| compound | space group | case | method | remark | result |
|---|---|---|---|---|---|
| the reaction H2O* + O* → 2 OH* on N-terminated ε-TaN(10-11) | - | - | r2SCAN+rVV10//rev-vdW-DF2 | not checked against measurements | reaction energy for separately adsorbed reactants and products -0.78 eV |
| the reaction SiH4* → SiH3* + H* on Si-terminated Mo3Si(110) | - | - | harmonic transition-state theory on RPBE//rev-vdW-DF2 | - | log10 kf(200 °C) in s⁻¹ 11.1; log10 kf(300 °C) in s⁻¹ 11.5; log10 kf(400 °C) in s⁻¹ 11.9; log₁₀(k_−1/s⁻¹), reverse step, per site with θ = 1 for each reacting adsorbate, T = 300 °C 13.1; reactive sticking coefficient at 300 °C (log10) 0.0 |
| bare W(110) slab | - | HfCl4 adsorbed on a full inhibitor layer of butanal (bound by butanal → C4H7O* + ½ H2; 4.0 per nm²), less one molecule per cell,, 1.48 nm² cell | transition-state theory on r2SCAN+rVV10 | not checked against measurements; with estimated vibrations | Arrhenius Ea for molecular desorption at 250 °C 2.31 eV; log10 of the frequency factor for molecular desorption in s⁻¹ at 250 °C 18.3; log10 of the first-order rate constant for molecular desorption in s⁻¹ at 150 °C -9.2; log10 of the first-order rate constant for molecular desorption in s⁻¹ at 250 °C -3.9; log10 of the first-order rate constant for molecular desorption in s⁻¹ at 350 °C -0.4 |
| gas-phase protolysis MoO2Cl2 + (CH3)3CNH2 → MoO2((CH3)3CNH)Cl + HCl | - | - | r2SCAN-D4//ωB97X-D3(BJ) | the same calculation in ωB97M-V missed its lab check on activation energies | enthalpy of activation at 298 K (singlet pathway, from separated reactants) 25.7 kJ mol⁻¹ |
| reaction SiClI* → SiCl* + I* on Ru/Si-terminated CsCl-type RuSi(110) | - | - | RPBE//rev-vdW-DF2 | not checked against measurements | reaction energy for separately adsorbed reactants and products -0.28 eV |
| β-ZrF4 (100) surface | - | reaction Zr(NMe2)* + F* + Ga(NMe2)3(g) → Zr(NMe2)2* + GaF(NMe2)2(g) at a top Zr atom (originally bonded to 6 F), 1.54 nm² cell | ωB97M-V//r2SCAN+rVV10 | not checked against measurements; a state may be metastable | reaction energy for uptake of the ligand 0.36 eV |
| gas-phase reaction Ti(NMe2)4 + H2O → Ti(NMe2)3(OH) + HNMe2 | - | - | ωB97M(2)//PBE0-D3(BJ) | not checked against measurements; the barrier from the reactants' complex may be much higher | one-step enthalpic barrier at 298 K, measured from the isolated reactants 1.4 kJ mol⁻¹ |
| bare Co(0001) slab | - | reaction Ru(EtCp)2 → C14H17Ru* + H* (by C-H scission; Ru(EtCp)2 = bis(ethylcyclopentadienyl)ruthenium) at a full inhibitor layer of acetic acid (bound by AcOH → C2H3O2* + ½ H2; 6.8 per nm²), less one molecule per cell,, 1.47 nm² cell, gas at 10 Pa | transition-state theory on optB88-vdW//r2SCAN+rVV10 | not checked against measurements; assumes that the H is carried off; with estimated vibrations | log10 of the site-normalised net rate (s⁻¹) at 150 °C, parallel reactions not considered -6.1; log10 of the site-normalised net rate (s⁻¹) at 250 °C, parallel reactions not considered -5.2; log10 of the site-normalised net rate (s⁻¹) at 350 °C, parallel reactions not considered -4.5 |
| gaseous RhCl4 | - | name: rhodium tetrachloride | binary-encounter-Bethe (BEB) theory on Hartree-Fock orbitals with an ωB97M-V threshold | not checked against measurements; its ionization threshold is unsure; Hartree-Fock's electronic state may differ from DFT's | total ionization cross section at an incident electron energy of 100 eV 15.1 Å²; total ionization cross section at an incident electron energy of 200 eV 12.1 Å²; total ionization cross section at an incident electron energy of 500 eV 7.17 Å²; total ionization cross section at an incident electron energy of 1000 eV 4.36 Å² |
| Al | Fm-3m, #225 | substitutional Mo atom, 108-site supercell | r2SCAN | - | Mo site moment, m(Mo) 0.00 Bohr magnetons |
| gaseous RuCl2(CO) | - | name: carbonyldichlororuthenium | PBE0-D3(BJ)//ωB97X-D3(BJ) | the singlet is spin-contaminated, so the true gap may differ much | E(singlet) − E(triplet) 0.26 eV |
| Mg+Si co-substituted rocksalt GaN (cation-site fractions: 25% Mg, 25% Si) | - | stress-free, one quasi-random Ga24Mg12Si12N48 cell | r2SCAN | the same calculation in r2SCAN+rVV10 missed its lab check | energy relative to the wurtzite phase 639.2 meV per formula unit |
| aqueous cleavage of the Ge-O bond of Ge(GeH3)3-OH (a cluster model of germanium) by HF2⁻ | - | 3 further explicit waters, etchant at 1 mol/L, associative path | ωB97M-V/C-PCM//B3LYP-D4 | this method missed its lab check | product-complex free energy at 25 °C, referenced to the free reactants 11.7 kJ mol⁻¹ |
| gaseous (CH3)2NCH2CHO | - | - | ωB97M-V//ωB97X-D3(BJ) | not checked against measurements | AIE 7.86 eV |
| amorphous Al2O3 with 7.2 OH per 100 Å² of surface | - | reaction O-H* + PH2(tBu) → O-PH2* + isobutane (PH2(tBu) = (tert-butyl)phosphine), 1.11 nm² cell, gas at 10 Pa | transition-state theory on rev-vdW-DF2//r2SCAN+rVV10 | this method missed its lab check on sticking probabilities; one patch of a glass that a learned potential made; other bonds change too; the slab has a lower form; with estimated vibrations | log10 of the site-normalised net rate (s⁻¹) at 150 °C, parallel reactions not considered -24.0; log10 of the site-normalised net rate (s⁻¹) at 250 °C, parallel reactions not considered -19.4; log10 of the site-normalised net rate (s⁻¹) at 350 °C, parallel reactions not considered -16.3; log10 of the site-normalised net rate (s⁻¹) at 450 °C, parallel reactions not considered -13.9 |
| clean Si(111)-2×2 with adatoms | - | band of the scissor of PH2 bonded to Si (one mode per cell) at the reacting site after the step PH3(g) → PH2* + H* (at an adatom and the nearest rest atom (bare Si and bare Si)), 1.5 nm² cell | r2SCAN+rVV10 | the product may have lower forms | band position (harmonic approximation) 1069 cm^-1; harmonic wavenumber after deuteration (H → D) 768 cm^-1 |
| Ir(111) (clean surface) | - | N atom (bonded to N and O) of intact adsorbed N2O, coverage 0.98 per nm² | r2SCAN ΔSCF on r2SCAN+rVV10 geometries | not checked against measurements; at best metastable, as a reacted form is lower | core-level N 1s binding-energy shift (relative to N bonded to N and O in gaseous N2O, after adding the adsorbate-free surface's work function) -7.75 eV; initial-state part of the N 1s shift (relative to N bonded to N and O in gaseous N2O, after adding the adsorbate-free surface's work function) -2.59 eV; final-state (screening) part of the N 1s shift (relative to N bonded to N and O in gaseous N2O, after adding the adsorbate-free surface's work function) -5.16 eV |
| reaction Rh(C2H4)(Cp)* → Rh(C2H4)* + (Cp)* on Si-terminated MnP-type RhSi(011) (axes b < a < c) | - | - | harmonic transition-state theory on RPBE//rev-vdW-DF2 | the barrier may be far too high, as the path may not begin at the reactant's lowest pose; DFT didn't follow the whole path | log10 kf(200 °C) in s⁻¹ 6.1; log10 kf(300 °C) in s⁻¹ 7.2; log10 kf(400 °C) in s⁻¹ 8.0; log₁₀(k_−1/s⁻¹), reverse step, per site with θ = 1 for each reacting adsorbate, T = 300 °C 6.4 |
| C | Fd-3m, #227 | in tension along [210], other stresses relaxed | PBEsol | not checked against measurements; in r2SCAN an instability sets in before the peak | critical engineering strain εc at peak tensile stress 25 % |
| AlEt3 adsorbed on bare rutile SnO2(110) | - | coverage 0.78 per nm², intact | rev-vdW-DF2//r2SCAN+rVV10 | not checked against measurements; the gap nearly closes, so it's sensitive to the cell and method; depends on the slab's thickness; counts from the monomer, though the vapour can be largely dimers; at best metastable, as a reacted form is lower in r2SCAN+rVV10 | energy of adsorption, negative when adsorption is favorable -2.32 eV |
| gaseous Ga(OH2) | - | name: aquagallium | ωB97X-D3(BJ) | - | R_Ga–O 2.458 angstrom |
| Na_W in free-standing monolayer 2H-WSe2 | - | - | dielectric-dependent range-separated hybrid r2SCAN | such values missed their lab check | (0/+1) donor level above the valence band 0.43 eV; (0/+1) donor level below the conduction band 2.15 eV; (+1/0) charge transition level relative to the vacuum level -5.34 eV; (−1/0) acceptor level above the valence band 1.27 eV; (−1/0) acceptor level below the conduction band 1.31 eV; (0/-1) charge transition level relative to the vacuum level -4.50 eV |
| gas-phase dissociative ionization e⁻ + GeCl3(NEt2) → GeCl2(NEt2)⁺ + Cl + 2 e⁻ | - | - | B2GP-PLYP-D3(BJ)//ωB97X-D3(BJ) | not checked against measurements | Eth (thermochemical, 0 K) 10.88 eV |
| amorphous InGaZnO_x (In/Ga/Zn molar ratio 5/1/6) | - | O atom (bonded to 4 Zn; 3.46 Å from the defect) at an O vacancy (charge +2; the missing O was bonded to 2 In and 1 Zn; nearest metals Zn at 2.1 Å, In at 2.4 Å, In at 2.4 Å, Zn at 3.0 Å and In at 3.3 Å) | HSE06 on r2SCAN geometries | such values missed their lab check; a learned potential made the glass; includes a lasting rearrangement of the glass | ¹⁷O NMR quadrupolar coupling parameter C_Q 1.37 MHz |
| α-cristobalite SiO2(101) with 4.9 single silanols per nm² | - | surface O atom (bonded to H and Si, and to Hf of the adsorbate; level with the adsorbate-free surface's top heavy atom) beside the adsorbed product of the step O-H* + Hf(OMe)4 → O-Hf(OMe)3* + MeOH, coverage 0.61 per nm² | r2SCAN+rVV10 | the product may have lower forms | O–H bond length 0.97 angstrom; O–Si bond length 1.66 angstrom; length of the O-Hf bond to the adsorbed species 2.35 angstrom |
| gas-phase reaction SiH3(NMe2) + NH3 → SiH3(NH2) + HNMe2 | - | - | CCSD(T)//PBE0-D3(BJ) | not checked against measurements; the barrier from the reactants' complex may be much higher | one-step enthalpic barrier at 298 K, measured from the isolated reactants 108.8 kJ mol⁻¹ |
| single Pb atom on freestanding pristine monolayer 1H-MoS2 | - | - | RPBE on r2SCAN+rVV10 geometries | the same calculation in r2SCAN+rVV10 missed its lab check | binding strength at the deepest site, measured from the isolated atom (positive if bound) 0.59 eV; ETS − E_free atom for penetration through the sheet 6.82 eV |
| amorphous Si3N4, surface groups: 4.3 NH2/nm² + 4.3 NH/nm² | - | reaction Ru(tmm)(CO)3 → Ru(tmm)(CO)2* + CO (Ru(tmm)(CO)3 = tricarbonyl(trimethylenemethane)ruthenium) at a full inhibitor layer of benzenethiol (bound by PhSH + NH2* → C6H5S* + NH3; 3.4 per nm²), 1.16 nm² cell | r2SCAN+rVV10 | not checked against measurements; its edge-sharing tetrahedra may be unusually reactive; one patch of a glass that a learned potential made; the slab has a lower form | final-state energy with products adsorbed, relative to reactants at infinite separation 2.47 eV; reaction energy between isolated reactants and isolated products 2.63 eV |
| reaction of H2SO4 with SiF3–OSiH3 (model compound for SiO2) that cleaves the Si–O linkage in aqueous solution | - | 3 further explicit waters, etchant at 1 mol/L, its parts already together, associative path | PBE0-D3(BJ)/SMD//B3LYP-D4 | this method missed its lab check; the change with temperature is unreliable | log₁₀(k_TST/s⁻¹) per bond (80 °C, [preassociated etchant] = 1 M) 1.2; log₁₀(k_TST/s⁻¹) per bond (160 °C, [preassociated etchant] = 1 M) 1.6 |
| perovskite SrTiO3 with 6 Sr replaced by La and 6 Ti by Al in a supercell of 8 formula units | - | one quasi-random cell, stress-free, space group Ama2, pseudocubic axes a ≤ b ≤ c | LDA | the same calculation in PBEsol on the r2SCAN+rVV10 structure missed its lab check | optical relative permittivity parallel to a 5.01; bb component of the electronic dielectric tensor 4.98; high-frequency relative permittivity parallel to the c axis 4.98 |
| interstitial hydrogen in amorphous indium gallium zinc oxide (In:Ga:Zn = 1:4:1) | - | 174-atom sample no. 7, Fermi level at the conduction band minimum, against ½H2 | r2SCAN | a learned potential made the glass; not checked against measurements; includes a lasting rearrangement of the glass | defect formation energy at the lowest-energy site (q = -1, OH beside two trapped electrons) 0.61 eV |
| ZnS (zinc sulfide) | F-43m, #216 | four-layer ABAB-stacked (hexagonal) inclusion on (111), both faces together | LDA on r2SCAN geometries | - | change in electron potential energy across the fault in the direction of the cation face 0.014 eV |